Simulation summary

[r2SCAN+rVV10] KTlBi intermetallic [C2/m]: first-neighbor distance r(Tl–Bi) = 3.16 angstrom, first-neighbor distance r(K–Bi) = 3.60 angstrom
[r2SCAN+rVV10] C21H17ClFN3O2 [P1]: first-neighbor distance r(C–H) = 1.08 angstrom, first-neighbor distance r(C–O) = 1.22 angstrom, first-neighbor distance r(C–N) = 1.34 angstrom, N–N nearest-neighbor distance = 1.34 angstrom, first-neighbor distance r(C–F) = 1.35 angstrom, C–C nearest-neighbor distance = 1.38 angstrom